interstitial C at an asymmetric Σ33 GB in bcc Mo, 33.6° ($\bar{2}$ $\bar{1}$3 5)/($\bar{3}$ $\bar{3}$ 2), stability rank 1 (of 76 sites, from the most stable down) by ML interatomic potential, 0.72 solute atoms per nm² of area; DFT (r2SCAN) (remark: not checked against measurements); segregation energy from its most stable site in bulk Mo (negative if bound): -2.24 eV